Within PBEsol ΔSCF on HSE06 geometries, a Ga atom (bonded to 3 N at 1.93 to 1.96 Å; 1.9 Å from the defect's centre; 4.4 Å into the GaN from the interface) (the higher in binding energy of 2 such) at an N vacancy (charge +1; 3.4 Å into the GaN from the interface) in a stack of SiO2 on (1-100) GaN (remark: atoms' shifts narrowly missed their lab check; one small model of the interface) is found to have a Ga 2p CLS vs. the mean BE in the defect-free GaN interior of 0.50 eV, an initial-state Ga 2p CLS vs. the mean line of the defect-free GaN interior of 0.89 eV and a Ga 2p final-state shift vs. the average peak position in the interior of the pristine GaN of -0.39 eV.
Within LAK ΔSCF on r²SCAN geometries, a Ga atom (neighbours O at 1.88, 1.91, 1.98 and 1.99 Å; H at 1.69 Å; nearest metal Ga at 2.89 Å; 1.69 Å from the defect) at an O vacancy with one H 4.3 Å away (charge -1; as H on metal; the missing O was bonded to 1 In and 2 Ga; the metals nearest to the vacant site are Ga at 1.6 Å, Ga at 1.7 Å, In at 1.8 Å, Ga at 2.7 Å and Ga at 4.2 Å) in In-Ga-O in the amorphous phase (In:Ga at. ratio 1:1) (remark: not checked against measurements; a learned potential made the glass; metals trap two of the electrons, and in HSE06 such forms are almost never as stable as charge +1; without the cell's charged background, about 0.2 eV higher per unit of positive charge) is found to have a ΔE_B(Ga 2p) with respect to the pristine-film Ga average of -0.06 eV.
The nearest metal to an H on metal at interstitial H (charge -1) in amorphous InGaZnO4 was studied in HSE06 ΔSCF on r²SCAN geometries (remark: not checked against measurements; a learned potential made the glass; without the cell's charged background, about 0.2 eV higher per unit of positive charge; some sites aren't minima in HSE06; some sites include a lasting rearrangement of the glass; most sites probably have a lower form), where its Ga 2p core-level shift (CLS) averaged over 18 Ga sites and referenced to the mean Ga binding energy in the defect-free film equals -0.19 eV, its minimum Ga 2p core-level binding-energy shift over 18 Ga sites (relative to the Ga mean in the defect-free film) equals -0.52 eV, its Ga 2p binding energy minus its mean over Ga atoms in the defect-free film, highest of 18 sites where the atom in question is Ga equals 0.50 eV and its ΔE_B(Ga 2p) averaged over the 8 sites with a first coordination shell of 4 O and 1 H, measured from the mean Ga value in the film without defects equals -0.23 eV.
A Ga atom (with a share of the trapped electrons; neighbours O at 1.84, 1.91 and 1.97 Å; nearest metal Ga at 2.48 Å; 2.69 Å from the defect) at interstitial H (charge -1; as a hydroxyl; nearest metals Ga at 2.4 Å, Ga at 2.5 Å, Ga at 2.5 Å, Ga at 2.7 Å and Ga at 2.9 Å) in amorphous Ga-Zn oxide (Ga:Zn = 5:1) was studied in r²SCAN ΔSCF (remark: not checked against measurements; a learned potential made the glass; metals trap two of the electrons; includes a lasting rearrangement of the glass; without the cell's charged background, about 0.2 eV higher per unit of positive charge), where its ΔE_B(Ga 2p) with respect to the pristine-film Ga average equals -0.23 eV.
A Ga–Li defect pair (Ga_Ge–Li_i) in germanium (Ge) (at the measured lattice, charge 0, atom: Ga with 4 Ge at 2.39 to 2.48 Å and 1 Li at 2.49 Å, part of the defect) was studied in r²SCAN ΔSCF (remark: such values missed their lab check, which had only other elements; one k-point can split like atoms by about 0.3 eV), where its Ga 2p core-level shift with respect to Ga_Ge in the -1 charge state equals 0.41 eV, its initial-state contribution to the Ga 2p core-level shift relative to substitutional Ga on the Ge site in charge state -1 equals 0.43 eV and its Ga 2p XPS shift due to final-state effects (referenced to gallium substituting for germanium in the -1 charge state) equals -0.02 eV.
Within LAK ΔSCF on r²SCAN geometries, a Ga atom (with a share of the trapped electrons; neighbours O at 1.91, 1.96 and 2.05 Å; nearest metal Zn at 2.49 Å; 1.65 Å from the defect) at an O vacancy holding one H (charge -1; as H on metal; the missing O was bonded to 1 Ga and 2 Zn; nearest metals Zn at 1.6 Å, Ga at 1.6 Å, Zn at 2.6 Å, Zn at 2.7 Å and Zn at 3.4 Å) in amorphous In-Ga-Zn-O (In:Ga:Zn = 2:1:1) (remark: not checked against measurements; a learned potential made the glass; it may ionize in a larger cell; metals trap two of the electrons, and in HSE06 such forms are almost never as stable as charge +1; without the cell's charged background, about 0.2 eV higher per unit of positive charge) is found to have a ΔE_B(Ga 2p) with respect to the pristine-film Ga average of -0.40 eV.
Within r²SCAN ΔSCF on HSE06 geometries, a Ga atom (bonded to 2 O at 1.91 to 1.95 Å and 2 Sb at 2.67 to 2.73 Å; 0.8 Å into the GaSb from the interface) in a stack of Al2O3 on the Ga-terminated GaSb(001) surface (remark: atoms' shifts narrowly missed their lab check; one small model of the interface) is found to have a ΔBE(Ga 2p) vs. the GaSb interior mean of 0.57 eV.
Within LAK ΔSCF on r²SCAN geometries, a Ga atom (with a share of the trapped electrons; neighbours O at 1.87, 1.93 and 2.02 Å; nearest metal Zn at 2.50 Å; 1.72 Å from the defect) at an O vacancy holding one H (charge -1; as H on metal; the missing O was bonded to 2 Ga and 1 Zn; nearest metals Zn at 1.7 Å, Ga at 1.7 Å, Ga at 2.1 Å, Zn at 3.4 Å and Ga at 3.5 Å) in Ga-Zn-O in the amorphous phase (Ga:Zn at. ratio 1:1) (remark: not checked against measurements; a learned potential made the glass; metals trap two of the electrons; without the cell's charged background, about 0.2 eV higher per unit of positive charge) is found to have a ΔE_B(Ga 2p) with respect to the pristine-film Ga average of -0.85 eV.
Within PBEsol ΔSCF on r²SCAN geometries, a Se atom occupying an O lattice site (Se_O) in beta-gallium sesquioxide [C2/m, no. 12] (charge +2, on the O site with 3 Ga at 1.84 to 1.94 Å, atom: Ga with 3 O at 1.80 to 1.84 Å and 1 Se at 2.35 Å, 2.4 Å from the defect) (remark: such values missed their lab check, which had only other elements) is found to have a Ga 2p core-level shift relative to the same site in the perfect crystal of 0.90 eV and a Ga 2p core-level shift with respect to the site-averaged pristine bulk value of 0.97 eV.
Cd on Ga's site next to O on P's site in zinc-blende GaP [F-43m] (charge -2, atom: Ga with 3 P at 2.42 to 2.53 Å, 1 Cd at 2.79 Å and 1 O at 2.90 Å, 2.8 Å from the defect) was studied in HSE06 ΔSCF on r²SCAN geometries (remark: such values missed their lab check, which had only other elements; one k-point can split like atoms by about 0.3 eV), where its Ga 2p core-level shift relative to the perfect crystal equals -1.51 eV.
Within HSE06 ΔSCF on r²SCAN geometries, a Ga atom (neighbours O at 1.91, 1.92, 1.99, 2.00 and 2.02 Å; nearest metal In at 3.01 Å) in amorphous In-Ga-Zn-O (In:Ga:Zn = 10:1:1) (quenched, defect-free, sample ID 6) (remark: not checked against measurements; a learned potential made the glass) is found to have a ΔE_B(Ga 2p) with respect to the pristine-film Ga average of -0.01 eV.
A Ga atom (bonded to 1 S at 2.28 Å and 3 As at 2.49 to 2.54 Å; bonded to the added S; 2.5 Å into the In0.5Ga0.5As from the interface) at an As dangling bond (backed by one As, one Ga and one In) with S in place of the As (charge -2; 1.0 Å into the In0.5Ga0.5As from the interface) in a stack of Al2O3 on the As-terminated In0.5Ga0.5As(001) surface was studied in PBEsol ΔSCF on HSE06 geometries (remark: atoms' shifts narrowly missed their lab check; one small model of the interface; the alloy is an ordered stand-in; includes a wider rearrangement of the stack), where its Ga 2p chemical shift relative to the same atom in the absence of the defect equals -0.48 eV, its ΔE_B^initial(Ga 2p) vs. the same atom without the defect equals -0.60 eV and its final-state relaxation contribution to the Ga 2p BE shift vs. the same atom with no defect equals 0.12 eV.
A Mg–N defect pair (Mg_Ga–N_As) in gallium monoarsenide (GaAs) (charge -1, atom: Ga with 1 N at 2.02 Å and 3 As at 2.48 to 2.53 Å, 2.0 Å from the defect) was studied in r²SCAN ΔSCF (remark: such values missed their lab check, which had only other elements; one k-point can split like atoms by about 0.3 eV), where its Ga 2p core-level shift relative to the perfect crystal equals 0.01 eV, its initial-state Ga 2p binding-energy shift with respect to the pristine crystal equals -0.13 eV and its screening contribution to the Ga 2p binding-energy shift with respect to the pristine crystal equals 0.14 eV.
A Ga atom (neighbours O at 1.84, 1.85 and 1.91 Å; H at 1.64 Å; nearest metal Zn at 2.71 Å; 1.64 Å from the defect) at an O vacancy holding one H (charge +1; as H on metal; the missing O was bonded to 2 In and 1 Ga; nearest metals Ga at 1.9 Å, In at 2.3 Å, In at 2.3 Å, Zn at 3.0 Å and In at 3.7 Å) in amorphous In-Ga-Zn-O (In:Ga:Zn = 1:2:1) was studied in HSE06 ΔSCF on r²SCAN geometries (remark: not checked against measurements; a learned potential made the glass; without the cell's charged background, about 0.2 eV higher per unit of positive charge), where its ΔE_B(Ga 2p) with respect to the pristine-film Ga average equals 0.20 eV.
A Ga atom (bonded to 4 O at 1.82 to 1.90 Å; 3.8 Å from the defect's centre; 2.8 Å into the amorphous InGaZnO4 from the interface) at interstitial O (charge 0; 6.2 Å into the amorphous InGaZnO4 from the interface) in a stack of amorphous SiO2 on amorphous InGaZnO4 was studied in PBEsol ΔSCF on HSE06 geometries (remark: atoms' shifts narrowly missed their lab check; one small model of the interface; includes a wider rearrangement of the stack; atoms move off their sites), where its Ga 2p chemical shift relative to the same atom in the absence of the defect equals -0.01 eV, its ΔE_B^initial(Ga 2p) vs. the same atom without the defect equals -0.01 eV and its final-state relaxation contribution to the Ga 2p BE shift vs. the same atom with no defect equals 0.00 eV.
A Ga atom (with a share of the trapped electrons; neighbours O at 1.85, 1.89 and 1.91 Å; nearest metal Ga at 2.39 Å; 1.63 Å from the defect) at an O vacancy holding one H (charge -1; as H on metal; the missing O was bonded to 1 In and 2 Ga; nearest metals Ga at 1.4 Å, Ga at 1.6 Å, In at 2.4 Å, Ga at 2.9 Å and Ga at 3.4 Å) in In-Ga-O in the amorphous phase (In:Ga at. ratio 1:5) was studied in r²SCAN ΔSCF (remark: not checked against measurements; a learned potential made the glass; metals trap two of the electrons, and in HSE06 such forms are almost never as stable as charge +1; without the cell's charged background, about 0.2 eV higher per unit of positive charge), where its ΔE_B(Ga 2p) with respect to the pristine-film Ga average equals -0.67 eV.
Within r²SCAN ΔSCF, the metal atom (of those within 4 Å) whose 1s level changes most at an O vacancy (charge +2) in Ga-Zn-O in the amorphous phase (Ga:Zn at. ratio 2:1) (remark: not checked against measurements; a learned potential made the glass; without the cell's charged background, about 0.2 eV higher per unit of positive charge; some sites include a lasting rearrangement of the glass) is found to have a Ga 2p core-level shift (CLS) averaged over 22 Ga sites and referenced to the mean Ga binding energy in the defect-free film of 0.56 eV, a minimum Ga 2p core-level binding-energy shift over 22 Ga sites (relative to the Ga mean in the defect-free film) of -0.18 eV, a Ga 2p binding energy minus its mean over Ga atoms in the defect-free film, highest of 22 sites where the atom in question is Ga of 1.08 eV, a Zn 2p core-level shift (CLS) averaged over 12 Zn sites and referenced to the mean Zn binding energy in the defect-free film of 0.48 eV, a minimum Zn 2p core-level binding-energy shift over 12 Zn sites (relative to the Zn mean in the defect-free film) of -0.42 eV and a Zn 2p binding energy minus its mean over Zn atoms in the defect-free film, highest of 12 sites where the atom in question is Zn of 1.08 eV.
A Ga atom (neighbours O at 1.81, 1.82, 1.84 and 1.91 Å; nearest metal In at 2.98 Å) in amorphous In-Ga-Zn-O (In:Ga:Zn = 3:2:1) (quenched, defect-free, sample ID 8) was studied in HSE06 ΔSCF on r²SCAN geometries (remark: not checked against measurements; a learned potential made the glass), where its ΔE_B(Ga 2p) with respect to the pristine-film Ga average equals 0.00 eV.
A Ga atom (with a share of the trapped electrons; neighbours O at 1.94, 1.94 and 2.08 Å; nearest metal Ga at 2.37 Å; 0.96 Å from the defect) at an O vacancy (charge 0; the missing O was bonded to 2 Ga and 1 Zn; nearest metals Ga at 1.0 Å, Ga at 2.0 Å, Zn at 2.4 Å, Zn at 3.1 Å and Zn at 3.6 Å) in amorphous In-Ga-Zn-O (In:Ga:Zn = 1:3:6) was studied in LAK ΔSCF on r²SCAN geometries (remark: not checked against measurements; a learned potential made the glass), where its ΔE_B(Ga 2p) with respect to the pristine-film Ga average equals 0.11 eV.
Within PBEsol ΔSCF on HSE06 geometries, a Ga atom (bonded to 4 N at 1.86 to 2.00 Å; 1.9 Å from the defect's centre; 1.6 Å into the Al0.25Ga0.75N from the interface at the N face (000-1) of Al0.25Ga0.75N) at an N dangling bond (backed by three Ga) (charge -1; 1.0 Å into the Al0.25Ga0.75N from the interface at the N face (000-1) of Al0.25Ga0.75N) in a stack of Al2O3 on (0001) Al0.25Ga0.75N (remark: atoms' shifts narrowly missed their lab check; one small model of the interface; the glass has partly ordered) is found to have a Ga 2p chemical shift relative to the same atom in the absence of the defect of -0.88 eV, a ΔE_B^initial(Ga 2p) vs. the same atom without the defect of -0.83 eV and a final-state relaxation contribution to the Ga 2p BE shift vs. the same atom with no defect of -0.05 eV.
A Ga atom (bonded to 4 O at 1.93 to 2.12 Å; 1.5 Å from the defect's centre; 1.8 Å into the amorphous InGaZnO4 from the interface) at an O vacancy (charge 0; 0.9 Å into the amorphous InGaZnO4 from the interface) in a stack of all-amorphous HfO2-on-InGaZnO4 stack was studied in r²SCAN ΔSCF on HSE06 geometries (remark: atoms' shifts narrowly missed their lab check; one small model of the interface), where its Ga 2p binding energy shift relative to the average inside the defect-free amorphous InGaZnO4 equals -0.64 eV.
Within PBEsol ΔSCF on HSE06 geometries, a Ga atom (bonded to 3 N at 1.97 to 2.08 Å and 1 Ga at 2.67 Å; 1.8 Å from the defect's centre; 3.5 Å into the GaN from the interface at the Ga face (0001) of GaN) at an N vacancy (charge -1; 4.2 Å into the GaN from the interface at the Ga face (0001) of GaN) in a stack of pseudomorphic Al0.25Ga0.75N on GaN(0001) (remark: atoms' shifts narrowly missed their lab check; one small model of the interface; the alloy is an ordered stand-in) is found to have a Ga 2p chemical shift relative to the same atom in the absence of the defect of -0.79 eV, a ΔE_B^initial(Ga 2p) vs. the same atom without the defect of -0.29 eV and a final-state relaxation contribution to the Ga 2p BE shift vs. the same atom with no defect of -0.50 eV.
A Ga atom (with a share of the trapped electrons; neighbours O at 1.89, 1.92 and 1.92 Å; nearest metal Zn at 2.57 Å; 1.57 Å from the defect) at an O vacancy (charge 0; the missing O was bonded to 1 In, 1 Ga and 2 Zn; nearest metals Ga at 1.6 Å, Zn at 1.7 Å, In at 2.1 Å, Zn at 2.6 Å and Ga at 3.3 Å) in amorphous In-Ga-Zn-O (In:Ga:Zn = 1:1:4) was studied in HSE06 ΔSCF on r²SCAN geometries (remark: not checked against measurements; a learned potential made the glass), where its ΔE_B(Ga 2p) with respect to the pristine-film Ga average equals -0.39 eV.
A Ga atom (bonded to 3 N at 1.95 to 2.02 Å; 1.8 Å from the defect's centre; 4.0 Å into the Al0.25Ga0.75N from the interface at the N face (000-1) of Al0.25Ga0.75N) at an N vacancy (charge -1; 3.3 Å into the Al0.25Ga0.75N from the interface at the N face (000-1) of Al0.25Ga0.75N) in a stack of Si3N4/Al0.25Ga0.75N (polar faces) was studied in HSE06 ΔSCF (remark: atoms' shifts narrowly missed their lab check; one small model of the interface), where its Ga 2p CLS vs. the mean BE in the defect-free Al0.25Ga0.75N interior equals -0.35 eV.